Calculated properties

Formula, Case, Method, Remark, Average length of the stretching bonds [Å]
(101)-oriented alpha-cristobalite SiO2 with 4.9 Q3 Si-OH surface sites per nm², "band of the Si-O stretch of OH bonded to Si (mixed with the motion of the slab's own bonds; 2 modes per cell) at the reacting site after the step O-H* + Si(nPr)Cl3 → O-SiCl3* + C3H8, 1.6 nm² cell", DFT-PBEsol, the product may have lower forms, 1.630